Computed values

[DFT-r2SCAN] wurtzite Al0.67Sc0.33N with B on 8.33% of the cation sites, (0001) film at -1% biaxial strain, one quasi-random Al28Sc16B4N48 cell (remark: not checked against measurements): longitudinal sound speed along c at open circuit = 8.38 km/s
[DFT-r2SCAN] wurtzite AlN doped with 16.7% La on the cation sites, (0001) film at +3% biaxial strain, one quasi-random Al40La8N48 cell (remark: not checked against measurements): longitudinal sound speed along c at open circuit = 8.43 km/s
[DFT-r2SCAN] Mg/Zr co-substituted wurtzite AlN with cation-site fractions of 16.7% Mg and 16.7% Zr, (0001) film at +3% biaxial strain, one quasi-random Al32Mg8Zr8N48 cell (remark: not checked against measurements): longitudinal sound speed along c at open circuit = 8.22 km/s
[DFT-HSE06] Al-substituted wurtzite Zn0.67Mg0.33O (cation-site fraction 12.5%) with compensating cation vacancies (cation-site fraction 6.25%), stress-free, one quasi-random Zn23Mg16Al6O48 cell (remark: not checked against measurements): longitudinal sound speed along c at open circuit = 6.72 km/s